DFT results

ruthenium [No. 194], cadmium on a ruthenium site at an I1-type (0001) stacking fault by r2SCAN (remark: not checked against measurements; the reference site may not be converged) → ΔE_seg (site adjacent to the fault plane, nearest position, negative = segregation favored) -0.540 eV
cadmium telluride [No. 216], substitutional Sc on the Cd site at the (111) intrinsic stacking fault, charge state +1 by PBEsol on r²SCAN geometries (remark: not checked against measurements) → dopant segregation energy at the site closest to the fault plane, taken from the side of the polar fault with the lower dopant energy, negative values meaning segregation is favored -0.029 eV
W [Im-3m], Se on W's site at the top of the slip by 1/2[1-11] on (110) by PBEsol on r²SCAN geometries (remark: not checked against measurements) → ΔE_seg (site adjacent to the fault plane, nearest position, negative = segregation favored) -1.142 eV
gallium arsenide [No. 216], Se_As at the (111) extrinsic stacking fault, charge state +1 by r²SCAN (VASP) (remark: not checked against measurements; uncertain by about 0.005 eV from the potential step across the fault) → dopant segregation energy at the site closest to the fault plane, taken from the side of the polar fault with the lower dopant energy, negative values meaning segregation is favored -0.004 eV, dopant segregation energy at the most favorable site near the fault, taken from the side of the polar fault with the lower dopant energy, negative values meaning segregation is favored -0.024 eV
gallium antimonide [No. 216], yttrium on a gallium site at a coherent twin boundary (CTB) on (111), rotational twin, defect charge q = 0 by PBEsol on r²SCAN geometries (remark: not checked against measurements) → ΔE_seg (site adjacent to the fault plane, nearest position, negative = segregation favored) -0.087 eV, segregation energy at the lowest-energy site near the fault (negative = bound) -0.103 eV
IrAl [Pm-3m], Cr on Ir's site at the antiphase boundary on (110), with a shift of 1/2[1-11], after sliding sideways from the ideal structure by r2SCAN (remark: not checked against measurements) → ΔE_seg (site adjacent to the fault plane, nearest position, negative = segregation favored) -0.295 eV
I in place of one Si atom 3.1 Å below the Ni-terminated δ-Ni2Si(100) surface, axes b < a < c by rev-vdW-DF2 (remark: this method missed its lab check on pure metals; metastable, as a structure with a displaced host atom lies lower; reference state: a host atom moved far off its site) → segregation energy relative to the equivalent site 3.5 Å below the surface (negative if this site is favored) 0.42 eV
S in place of one Si atom in the top plane of the Si-terminated MnP-type RhSi(011) surface, lattice parameters b < a < c by RPBE on rescaled rev-vdW-DF2 geometries (remark: the same calculation in rev-vdW-DF2 missed its lab check on pure metals; reference state: run without spin, though it may be magnetic) → segregation energy relative to the equivalent site 4.2 Å below the surface (negative if this site is favored) -1.42 eV
zinc selenide [No. 216], substitutional Mn on the Zn site at the (111) intrinsic stacking fault, charge state 0 by HSE06 on r²SCAN geometries (remark: not checked against measurements) → ΔE_seg (site adjacent to the fault plane, nearest position, negative = segregation favored) -0.018 eV
ruthenium aluminide [No. 221], Pd_Al at the (112) APB, R = 1/2[11-1], after in-plane sliding away from the ideal structure by r2SCAN (remark: not checked against measurements; may be too low, as whole planes slid) → ΔE_seg (site adjacent to the fault plane, nearest position, negative = segregation favored) -1.231 eV
copper [No. 225], interstitial carbon atom at an extrinsic-type stacking fault lying in the (111) plane by r2SCAN (remark: not checked against measurements) → E_seg at the most favorable fault site, negative for attraction to the fault -0.127 eV, segregation energy at the lowest-energy site near the fault (negative = bound) -0.129 eV
platinum [No. 225], substitutional Pd on the Pt site at the (111) intrinsic stacking fault by RPBE on r²SCAN geometries (remark: not checked against measurements) → ΔE_seg (site adjacent to the fault plane, nearest position, negative = segregation favored) -0.013 eV, segregation energy at the lowest-energy site near the fault (negative = bound) -0.014 eV
TiN [Fm-3m], Co on Ti's site at the top of the slip by 1/2[1-10] on (110) by RPBE on r²SCAN geometries (remark: not checked against measurements) → ΔE_seg (site adjacent to the fault plane, nearest position, negative = segregation favored) -0.599 eV
aluminum arsenide [No. 216], Mg_Al at the (110) APB, laterally displaced from the ideal structure, net charge -1 e (e > 0) by PBEsol on r²SCAN geometries (remark: not checked against measurements; the reference site may not be converged) → ΔE_seg (site adjacent to the fault plane, nearest position, negative = segregation favored) 0.531 eV, segregation energy at the lowest-energy site near the fault (negative = bound) -0.093 eV
substitutional Sb at the Ni site 0.7 Å below the Si-terminated NiSi2(111) surface, Sb moves off-site on relaxation by r²SCAN+rVV10 on rescaled rev-vdW-DF2 geometries (remark: the same calculation in rev-vdW-DF2 missed its lab check on pure metals; reference state: metastable, as a structure with a displaced host atom lies lower) → segregation energy relative to the equivalent site 3.8 Å below the surface (negative if this site is favored) -4.89 eV
rhodium aluminide [No. 221], Si_Al at the (110) APB, R = 1/2[1-11], after in-plane sliding away from the ideal structure by PBEsol on r²SCAN geometries (remark: not checked against measurements) → ΔE_seg (site adjacent to the fault plane, nearest position, negative = segregation favored) -0.653 eV